{"compound": "NbTiCN", "space_group": "P-6m2", "system": "neutral Nb-site vacancy (next to 4 C and 1 N), 36-atom cell", "method": "DFT-HSE06", "density of states within about 0.4 eV of the Fermi energy [states/eV per atom]": 0.308}
{"compound": "orthorhombic copper metagermanate", "system": "Zn-on-Ge substitution, 1 in 8", "method": "DFT (LDA)", "remark": "not the ground state; doubtful: the moment doesn't fit the electron count, so bands are partly filled on this k-mesh", "theoretical energy separation between the highest filled and lowest empty states [eV]": 0.000}
{"compound": "Hf-Pt-Bi compound Hf₂Pt₉Bi", "space_group": "P4/mmm", "system": "neutral Pt-site vacancy (site 2 of 4), 24-atom cell", "method": "DFT-PBEsol", "density of states within about 0.4 eV of the Fermi energy [states/eV per atom]": 0.443}
{"compound": "WMoGe₂Si₂", "space_group": "Amm2", "method": "PET-OMAD-S (machine-learned potential)", "bulk modulus [GPa]": 194}